First-principles data

formula & space group & case & theory & remark & strain normal to the (0001) plane [%] \\
\hline
Mo4Cr4CN7 & P3m1 & -2% biaxial strain in the (0001) plane & DFT-PBE & doubtful & 1.050 \\
AlGa3O6 & R3 & -2% biaxial strain in the (0001) plane & DFT-PBE & - & 1.331 \\
rhombohedral HfZrWMo₃ & #160 & -1.5% equibiaxial strain in (0001) & DFT-PBEsol & - & 1.511 \\
hexagonal Ga₂SeS & #187 & -3.6% equibiaxial strain in (0001) & r2SCAN+rVV10 & - & 2.044 \\
trigonal MgZn₃Se₂Te₂ & #156 & +0.8% equibiaxial strain in (0001) & DFT-PBEsol & - & -0.509 \\
rhombohedral InSe & #160 & -0.75% equibiaxial strain in (0001) & PBE+D3(BJ) & - & 0.579 \\
α-MoTe₂ & - & +1% equibiaxial strain in (0001) & rev-vdW-DF2 & - & -0.511 \\
rhombohedral Al₄Hf₃C₆ & #166 & -1.5% equibiaxial strain in (0001) & DFT-PBEsol & - & 0.666 \\
trigonal WMo₃S₄Se₄ & #156 & +2.4% equibiaxial strain in (0001) & PBE+D3(BJ) & - & -0.852 \\
wurtzite InSb & - & -0.5% equibiaxial strain in (0001) & DFT-PBEsol & - & 0.266 \\
In3GaTe2Se2 & P3m1 & +1.6% biaxial strain in the (0001) plane & r2SCAN+D3(BJ) & - & -1.024 \\
rhombohedral MgZnO₂ & #160 & +1.2% equibiaxial strain in (0001) & DFT-PBEsol & - & -0.894 \\